Simulation summary

Formula & System & Theory & Remark & Molecular adsorption energy (negative if bound) [eV] \\
\hline
amorphous SiO2 with 4.1 OH/nm² & HfCl4 adsorbed on a full inhibitor layer of dichlorodimethylsilane (bound by SiMe2Cl2 + H* → SiC2H6Cl* + HCl; 2.8 per nm²), cell footprint 1.45 nm² & rev-vdW-DF2//r²SCAN+rVV10 & not checked against measurements; one patch of a glass that a learned potential made; the slab has a lower form & -0.37 \\